compound	space group	system	theory	remark	result
monoclinic MoPO5	C2/c	at 8 GPa	N12	-	largest on-site spin moment 0.802 μ_B
rhombohedral SnB2VO6	R-3	-2.4% uniaxial strain along [0001]	DFT-r2SCAN	-	largest on-site spin moment 1.068 μ_B; energy relative to the unstrained structure 2.007 meV atom⁻¹; σ_uniaxial (tensile > 0) -2.170 GPa
rhombohedral Cd2CrAl3O8	R-3m	+3.38% shear strain between [11-20] and [0001]	PBEsol0	-	largest on-site spin moment 2.900 μ_B
tetragonal Na2MnSnSe4	I-4	+1.2% uniaxial strain along [001]	DFT-r2SCAN	-	largest on-site spin moment 4.299 μ_B
double perovskite La2FeCoO6	R-3	-2.25% uniaxial strain along [0001]	LDA+U	-	largest on-site spin moment 4.066 μ_B
tetragonal ordered Rb0.5K0.5CuF3	I422	at 4 GPa	DFT-HSE06	-	largest on-site spin moment 0.865 μ_B
rhombohedral SbFeO3	R3c	-	DFT-HSE06	not the ground state	largest on-site spin moment 4.222 μ_B
tetragonal Gd2CuO4	I4/mmm	-	DFT-HSE06	-	largest on-site spin moment 6.841 μ_B
Ba3MnO4	R-3c	-	DFT-HSE06	-	largest on-site spin moment 2.872 μ_B
hexagonal MnSe	P63/mmc	spins up-up-down-down	DFT-r2SCAN	doubtful: it relaxed to a cell whose proportions differ from the given one's by over 8%	largest on-site spin moment 4.436 μ_B; relative total energy (ferromagnetic start = 0) -96.41 meV per Mn atom
monoclinic Mg4NiO5	C2/m	spins 120° spiral	DFT-PBEsol	-	largest on-site spin moment 1.524 μ_B; ΔE with respect to the FM-start solution 9.568 meV per Ni atom
rhombohedral CuMn2IO6	R3	-	DFT-r2SCAN	-	largest on-site spin moment 4.008 μ_B
monoclinic Mg2MnCl6	C2/m	spins alternating (010) planes	rMS-RPBEl	-	largest on-site spin moment 4.524 μ_B
monoclinic ordered MgMnS1.5Te0.5	Cm	spins 120° spiral	LDA+U	-	largest on-site spin moment 4.231 μ_B; relative total energy (ferromagnetic start = 0) -75.56 meV per Mn atom
tetragonal YUO4	I41/amd	-	LDA (VWN)	-	largest on-site spin moment 0.983 μ_B
Na6CrFeSi2C2O14	Pm	+2.25% shear strain between [010] and [100]	MN12-SX	not the ground state	largest on-site spin moment 4.305 μ_B